Computed values

## InGaZnO4 in a low-density amorphous state at 4.75 g/cm³, 24 In atoms, defect-free, quenched sample 8
DFT (r2SCAN) results
remark: such values missed their lab check, which had only other elements; a learned potential made the glass
overall mean magnitude of the ¹¹⁵In NMR quadrupolar coupling C_Q: 188 MHz
mean abs(C_Q) of ¹¹⁵In (5 sites, In–O CN = 4): 197 MHz
mean abs(C_Q) of ¹¹⁵In (14 sites, In–O CN = 5): 192 MHz
mean abs(C_Q) of ¹¹⁵In (5 sites, In–O CN = 6): 166 MHz